Computed values

hydroxylated α-cristobalite SiO₂(101) (single silanols, 4.9 OH/nm²), band of the C-C stretch of CH3 bonded to C (mixed with the N-C stretch of CH2 bonded to C and N; rock of CH3 bonded to C; the lower in wavenumber of 2 such; one mode per cell) at the reacting site before the step O-Hf(NEtMe)(OH)2* + H2O → O-Hf(OH)3* + HNEtMe (earlier: Hf(NEtMe)4 binds at O-H and loses NEtMe as HNEtMe, then H2O replaces the grafted group's NEtMe with OH, releasing HNEtMe (twice)), 1.6 nm² cell by r2SCAN+rVV10 (remark: not checked against measurements) → infrared intensity (per cell, field normal to the surface) 23 km/mol